A Ga atom (bonded to 4 O and 1 H; to 4 O without the defect; 1.96 Å from the defect) at interstitial H (charge -1; as H on metal; nearest metals Zn at 1.6 Å, Ga at 2.0 Å, Zn at 3.0 Å, Zn at 3.1 Å and In at 3.2 Å) in low-density non-crystalline InGaZnO4 (mass density 5.53 g/cm³) was studied in HSE06 on r2SCAN geometries (remark: such values missed their lab check; a learned potential made the glass; usually not the lowest form at this charge), where its NQCC C_Q for Ga-71 equals -24.2 MHz.

Within r2SCAN, a Ga atom (bonded to 5 O at 1.81 to 2.15 Å) in amorphous Ga2O3 (defect-free, quenched sample 3) (remark: such values missed their lab check; a learned potential made the glass) is found to have a NQCC C_Q for Ga-71 of -24.0 MHz and a quadrupole asymmetry parameter η of 0.76.